{"compound": "Ba₃Nb₂O₉Y", "space_group": "P3̄m1", "system": "neutral Ba-site vacancy (site 2 of 2), 30-atom cell, from the pure elements", "method": "MACE-MPA-0 (machine-learned potential)", "E_f [eV]": 3.03}
{"compound": "BaGa₄Mg₆", "space_group": "P6̄m2", "system": "neutral Ga-site vacancy (8-fold site), 33-atom cell, from the pure elements", "method": "r2SCAN+SOC", "remark": "doubtful: it includes the strain energy of another functional's geometry", "E_f [eV]": 1.21}
{"compound": "Co₃Si₂Zr", "space_group": "P6/mmm", "system": "neutral interstitial C, 36-atom cell, from the pure elements", "method": "r2SCAN+rVV10", "E_f [eV]": 1.46}
{"compound": "Ba4PdZn3", "space_group": "Pmm2", "system": "neutral Zn vacancy (site 2 of 3), 32-atom cell, from the pure elements", "method": "WC", "remark": "doubtful: it includes the strain energy of another functional's geometry", "E_f [eV]": 0.89}